Simulation summary

Crystal & System & Functional & Remark & TS bond distance of the cleaving H–H bond [Å] & Magnitude of the imaginary vibrational wavenumber at the saddle point, slab kept rigid [cm^-1] & q$_{Bader}$(ads) at the TS [e] & E$_{ZPE}$(TS) − E$_{ZPE}$(IS) [eV] \\
\hline
H$_{2}$* → 2 H* on Si-terminated WSi$_{2}$(112) (tetragonal phase) at 12.1 O nm⁻² precoverage & lateral cell area: 1.24 nm² & rev-vdW-DF2 & the barrier may be too high, as the path starts above the reactants' lowest state; the surface itself rearranges; the layer rearranges into a higher form than its reference, and a lower one may exist; may include a further rebuilding of the surface & 0.98 & 633 & -0.35 & -0.01 \\
elementary step H$_{2}$* → 2 H* on the Al-terminated (110) surface of Al$_{3}$Ta bearing 2.9 preadsorbed I per nm² & lateral cell area: 1.4 nm² & rev-vdW-DF2 & the saddle is mainly another motion than the bond's breaking & 0.78 & 543 & -0.10 & 0.03 \\